compound	symmetry	theory	μ_n from AMSET at 600 K and 10¹⁹ electrons/cm³ [cm²/(V s)]
AsAu2SbTe2	P21	AMSET without the carriers' screening of phonons (r²SCAN's bands fitted to HSE06's, with spin-orbit coupling)	321